Computed values

YAlGe (P63/mmc), (10-12) surface by r²SCAN -> electron work function 3.57 eV
Ac3C4 (Cmmm), (110)-oriented surface by r²SCAN -> electron work function 3.02 eV
V2MoSi (P42/mmc), (210)-oriented surface by r²SCAN -> electron work function 4.42 eV
Rb3Ag (P21/m), (001) surface by r²SCAN -> electron work function 2.02 eV
MgZrSb (Pnma), (210) surface by r²SCAN -> electron work function 3.87 eV
HfZrO (P21/c), (12-2)-oriented surface by r²SCAN -> electron work function 3.39 eV
T1-pentamolybdenum trisilicide, (210)-oriented surface by r²SCAN -> electron work function 4.51 eV
ScTiN2 (I41/amd), (001)-oriented surface by GGA-PBEsol -> electron work function 2.69 eV
LaPt (Cmcm), (111)-oriented surface by r²SCAN -> electron work function 2.93 eV
Ta2NbB2 (Cmmm), (131)-oriented surface by r²SCAN -> electron work function 4.01 eV
Nb2TcSe (P4/nmm), (001)-oriented surface by r²SCAN -> electron work function 4.09 eV
TiV2C3 (Immm), (130)-oriented surface by r²SCAN -> electron work function 4.05 eV
GdFeNi4 (Cmmm), (130)-oriented surface by r²SCAN -> electron work function 3.86 eV
BaPt5Si (P4/mmm), (100) surface by GGA-PBEsol -> electron work function 3.45 eV
HoScMg (Pnma), (010) surface by GGA-PBEsol -> electron work function 3.38 eV
ScRh2In (Fm-3m), (110) surface by r²SCAN -> electron work function 4.22 eV